## bare monoclinic HfO2(-111), Br atom (bonded to 2 Hf of the surface) of reacted Br2 (split into Br (on Hf) and Br (on O)), coverage 0.76 per nm²
r²SCAN+rVV10 results
remark: other products may be lower
shortest Br–Hf bond length to the surface: 2.72 Å
length of the longest bond from bromine to surface hafnium: 3.12 Å
perpendicular height above the outermost heavy atom of the adsorbate-free substrate: 1.1 Å